Calculated properties

When Ra2MnPuO6 (space group Fmmm) is calculated with r2SCAN+U, the effective hole mass parallel to a is 1.4 mₑ and the hole effective mass along b is 1.9 mₑ.
When AlSb (F-43m) is measured, the hole mass is 0.4 m_e (mean value). When AlSb (zincblende, F-43m) is measured, the hole mass is 0.4 m_e (300 K). We ran r2SCAN+rVV10 on AlSb (space group P42/mnm) and found that its basal-plane hole effective mass is 0.36 mₑ and its hole effective mass along the c axis is 0.95 mₑ.
We ran r²SCAN on CuScS2 (space group R3m) and found that its basal-plane hole effective mass is 0.71 mₑ and its hole effective mass along the c axis is 0.89 mₑ.
We ran r2SCAN+rVV10 on FrTbCdSe3 (space group Cmcm) and found that its effective hole mass parallel to a is 0.37 mₑ, its hole effective mass along the c axis is 1.4 mₑ and its hole effective mass along b is 4.2 mₑ.
We ran r²SCAN on Mg3(SO4)2(OH)2 (space group P4_32_12) and found that its basal-plane hole effective mass is 4.4 mₑ and its hole effective mass along the c axis is 13 mₑ.
We ran r²SCAN on Bi2CdHfO6 (space group R3) and found that its basal-plane hole effective mass is 2.0 mₑ and its hole effective mass along the c axis is 15 mₑ.
We ran r2SCAN+U on CuMg14CoO16 (space group Pmmm) and found that its effective hole mass parallel to a is 2.0 mₑ and its hole effective mass along the c axis is 7.8 mₑ.
When C2H9N4NaO3S (space group P-1) is calculated with r2SCAN+rVV10, the hole mass along an axis tilted 8° from [101] is 2.5 mₑ and the hole mass along an axis tilted 16° from [10−1] is 18 mₑ.
When Fr3Mn2Br7 (space group I4/mmm) is calculated with r2SCAN+U+rVV10, the basal-plane hole effective mass is 4.6 mₑ and the hole effective mass along the c axis is 2.6 mₑ.
When YInI4 (space group C2/m) is calculated with r2SCAN+rVV10, the hole effective mass at 7° from the c axis is 0.29 mₑ, the hole effective mass along b is 1.2 mₑ and the hole eff. mass (7° from bc-plane normal) is 1.9 mₑ.
When CrSeS (space group P-3m1) is calculated with r2SCAN+rVV10, the basal-plane hole effective mass is 4.2 mₑ and the hole effective mass along the c axis is 0.71 mₑ.
We ran r2SCAN+rVV10 on Tl2CdPuSe4 (space group P2/m) and found that its hole effective mass at 20 degrees from the direction perpendicular to the ab plane is 0.34 mₑ, its hole effective mass along b is 0.66 mₑ and its hole effective mass at 20 degrees from the crystallographic a direction is 3.4 mₑ.